Calculated properties

Task: estimate the r²SCAN result for YMg2In in P4/mmm, #123.
Answer: mean interband ε2 from 800 to 2500 nm 23

Task: estimate the r²SCAN result for Ni4Rh4Pt in I4/mmm.
Answer: mean interband ε2 from 800 to 2500 nm 70

Task: estimate the r2SCAN+rVV10 result for YAgBi2 in P4/nmm, #129.
Answer: mean interband ε2 from 800 to 2500 nm 22

Task: estimate the r²SCAN result for Ir3B2 in Fdd2, #43.
Answer: mean interband ε2 from 800 to 2500 nm 37

Task: estimate the r²SCAN result for Ti2WC3 in C2/m, #12.
Answer: mean interband ε2 from 800 to 2500 nm 33

Task: estimate the r²SCAN result for ScNiPb in P-62m, #189.
Answer: mean interband ε2 from 800 to 2500 nm 26

Task: estimate the r2SCAN+rVV10 result for SrCa2F in Fd-3m, #227.
Answer: mean interband ε2 from 800 to 2500 nm 19

Q: What does r²SCAN give for TiNbMoZn in P4mm, #99?
A: The mean interband ε2 from 800 to 2500 nm is 41.

Q: What does r²SCAN give for CaPd8Al4 in I4/mmm?
A: The mean interband ε2 from 800 to 2500 nm is 43.

Task: estimate the r²SCAN result for Sc4AuIn3 in P4/mmm, #123.
Answer: mean interband ε2 from 800 to 2500 nm 29

Q: What does r²SCAN give for TaV2Fe3 in P4/mmm, #123?
A: The mean interband ε2 from 800 to 2500 nm is 50.

Q: What does r²SCAN give for Ba2ZnGa5 in Cmcm, #63?
A: The mean interband ε2 from 800 to 2500 nm is 27.

Q: What does r²SCAN give for Ag3Au4Al2 in C2/m, #12?
A: The mean interband ε2 from 800 to 2500 nm is 29.

Q: What does r²SCAN give for Hf3Co2Zn3 in P-62m?
A: The mean interband ε2 from 800 to 2500 nm is 45.

Q: What does r²SCAN give for CaY3Zn4 in P4/mmm?
A: The mean interband ε2 from 800 to 2500 nm is 20.

Task: estimate the r2SCAN+rVV10 result for Ba2Ag4SnBi3 in P-4m2, #115.
Answer: mean interband ε2 from 800 to 2500 nm 18

Task: estimate the r²SCAN result for Ni5Zn2B2 in Cmce, #64.
Answer: mean interband ε2 from 800 to 2500 nm 44

Task: estimate the r²SCAN result for Ti2V3B6 in Cmmm, #65.
Answer: mean interband ε2 from 800 to 2500 nm 39

Task: estimate the r²SCAN result for Hf3SiN in Cmcm, #63.
Answer: mean interband ε2 from 800 to 2500 nm 31

Task: estimate the r²SCAN result for Sr2Cu3GaSn4 in P-4m2, #115.
Answer: mean interband ε2 from 800 to 2500 nm 20

Task: estimate the r²SCAN result for Y2Rh2Sb in Immm, #71.
Answer: mean interband ε2 from 800 to 2500 nm 24

Task: estimate the r²SCAN result for TiV2B in Cmcm, #63.
Answer: mean interband ε2 from 800 to 2500 nm 45

Task: estimate the r²SCAN result for Ni2PdSn4 in R-3m, #166.
Answer: mean interband ε2 from 800 to 2500 nm 27

Q: What does r²SCAN give for ordered Hf0.5Zr0.5Si in Amm2, #38?
A: The mean interband ε2 from 800 to 2500 nm is 37.